Simulation summary

## a 3-atom Sn cluster on bare wurtzite ZnO(10-10), lowest heaped or upright form
r²SCAN+rVV10 results
shortest intracluster Sn–Sn distance: 2.65 angstrom
minimum distance to surface O atoms: 2.11 angstrom
Q_Bader of the cluster: 0.50 e
Hirshfeld net spin population N↑ − N↓ of the cluster: 0.0 μ_B
cluster adhesion energy referenced to the unrelaxed gas-phase cluster in its supported shape (positive means bound): 2.70 eV

## sinoite (Si2N2O), substitutional cobalt impurity at the silicon site (Co_Si), total spin moment of 4 μB in the -1 charge state and 3 μB in the -2 charge state
DFT (r2SCAN) results
remark: such values missed their lab check
emission FWHM at 0 K for electron capture in charge state -1: 0.55 eV
0 K emission peak width (FWHM) for capture of a VBM hole by the -2 charge state: 0.55 eV

## amorphous Y2Si2O7, one Kr atom, at one cell's bottleneck, in a ring of 4 Y, 3 Si and 7 O atoms, centred 0.24 Å from the nearest atom of the undisturbed glass, closest contact Kr to O 2.57 Å
r²SCAN+rVV10 results
remark: not checked against measurements; a learned potential made the glass; bonds of the glass change; a lower path may be missing
Ea for permeation (highest transition state on the easiest route through the glass vs. the free gas): 4.51 eV
activation energy for diffusion, from the most stable site to the top of the easiest path through the glass: 3.94 eV
ZPVE contribution to the permeation energy barrier: 0.02 eV

## surface-hydroxylated α-Al2O3(0001) with bridge-bonded OH at an areal density of 15.3 nm⁻², band of the Al-O stretch of OH bonded to two Al (3 modes per cell) at the reacting site after the step O-H* + HfBr4 → O-HfBr3* + HBr, cell area 1.4 nm²
r²SCAN+rVV10 results
remark: not checked against measurements; the product may have lower forms; less sure, as it couples to atoms that were held
infrared band strength per cell for out-of-plane polarisation: 13 km/mol